CH3 adsorbed on Si-terminated tetragonal WSi2(112) precovered with 4.8 CH3 per nm², in-plane cell area 1.24 nm²
functional: rev-vdW-DF2
minimum adsorbate–surface C–Si distance: 1.93 Å
carbon–hydrogen bond length in the adsorbate: 1.10 Å

CHCHCHC adsorbed on Ru/Si-terminated CsCl-type RuSi(110) precovered with 14.4 Si per nm², 0.97 nm² cell
functional: rev-vdW-DF2
remark: the surface itself rearranges
minimum adsorbate–surface C–Si distance: 1.85 Å
d_max(C-C) within the adsorbate: 1.47 Å
longest C–H bond in the adsorbed species: 1.10 Å